How well do first-principles methods describe TaBe2 (Fd-3m)?

Density
- calculated, r²SCAN: 9.59 g/cm³
- calculated, r2SCAN+rVV10: 9.63 g/cm³
- calculated, PBE: 9.53 g/cm³
- calculated, r2SCAN-L: 9.59 g/cm³
- calculated, PBEsol: 9.74 g/cm³
- expt.: 8.95 g/cm³ (given as specific gravity)
- expt.: 9.577 g/cm³ (X-ray density)
- expt.: 9.79 g/cm³ (powder, pycnometry)

Lattice constant a
- calculated, PBEsol: 6.473 Å
- calculated, r²SCAN: 6.508 Å
- expt.: 6.51 Å (MgCu2 type)
- expt.: 6.507 Å (C15)